Q: What does r²SCAN give for the (0 0 1) VMo4GeB2 surface (space group I4/mcm)?
A: The surface formation energy is 2.50 J/m2.

Task: estimate the r²SCAN result for Ba3SrSi8 (space group P-3m1).
Answer: bulk modulus B 56 GPa

Q: What does r²SCAN give for Be2ScTaO6 (space group R-3)?
A: The net spin moment is 0.00 μB per atom.

Q: What does r2SCAN+rVV10 give for Hf4Zr6Ir9AuGe2Sb8 (space group Cm)?
A: The shear modulus is 75 GPa and the Young's modulus is 195 GPa.